monoclinic P21/c HfO2 with 6.25% cation-site Ho doping and 1.56% of O sites vacant for charge compensation (stress-free, one quasi-random Hf30Ho2O63 cell) was studied in HSE06 on r2SCAN+rVV10 geometries (remark: not checked against measurements; 4f levels left out), where its offset of the highest occupied level from that of the polar Pca2_1 phase, aligned at the anions equals 0.05 eV and its CBM relative to the polar Pca21 phase's CBM, anion-aligned equals 0.48 eV.